First-principles data

CsKNa2Te2 in Pmma
functional: DFT-r2SCAN
density ρ: 3.437 g/cm3
nearest-neighbor distance averaged over all atoms: 3.335 Å